DFT results

Ca+Ta co-substituted HfO₂ with the tetragonal P42/nmc structure (cation-site fractions: 3.12% Ca, 6.25% Ta), fully relaxed, single Hf₂₉Ta₂CaO₆₄ SQS; DFT-r2SCAN (remark: not checked against measurements; the tetragonal cell is distorted, and is tetragonal only on average); orientationally averaged ε_∞: 4.77
tetragonal (P42/nmc) HfO2 with La on 12.5% of the cation sites, Si on 6.25% of the cation sites and compensating vacancies on 3.12% of the O sites, stress-free, one quasi-random Hf26La4Si2O62 cell; DFT (LDA) (remark: not checked against measurements; the tetragonal cell is distorted, and is tetragonal only on average); orientationally averaged ε_∞: 4.95
m-phase Hf₀.₅Zr₀.₅O₂ (P21/c) containing germanium at 6.25% and cerium at 6.25% of all cations, fully relaxed, single Hf₁₄Zr₁₄Ge₂Ce₂O₆₄ SQS; DFT-r2SCAN (remark: not checked against measurements); orientationally averaged ε_∞: 4.78
Ba/W co-substituted Pca2₁ HfO₂ (Ba on 6.25% of cation sites, W on 6.25% of cation sites), fully relaxed, single Hf₂₈Ba₂W₂O₆₄ SQS; r2SCAN+rVV10 (remark: not checked against measurements); orientationally averaged ε_∞: 4.86
orthorhombic HfO₂ (Pca21, No. 29) with 6.25% of its cations replaced by La, one (001) cation plane being filled before the adjacent one is started, and 1.56% of its O sites left vacant to balance the charge, Hf₃₀La₂O₆₃ supercell, zero stress; DFT-HSE06 (remark: not checked against measurements); orientationally averaged ε_∞: 4.40
K-doped polar orthorhombic Hf₀.₅Zr₀.₅O₂ (Pca2₁) with K on 6.25% of cation sites and charge-compensating vacancies on 4.69% of O sites, fully relaxed, single Hf₁₅Zr₁₅K₂O₆₁ SQS; DFT-HSE06 (remark: not checked against measurements; a more distorted form of the stress-free polar phase is lower); orientationally averaged ε_∞: 4.39
Hf₀.₅Zr₀.₅O₂:Pr (18.8 cat%) in the monoclinic P21/c phase with compensating V_O on 4.69% of sites, fully relaxed, single Hf₁₃Zr₁₃Pr₆O₆₁ SQS; DFT-r2SCAN (remark: not checked against measurements; the monoclinic phase is strongly distorted); orientationally averaged ε_∞: 4.53
Ce-doped monoclinic ZrO₂ (P21/c, 12.5% of cation sites) with the dopants successively filling adjacent cation planes perpendicular to the a axis of the polar phase, Zr₂₈Ce₄O₆₄ supercell, zero stress; r2SCAN+rVV10 (remark: not checked against measurements); orientationally averaged ε_∞: 5.13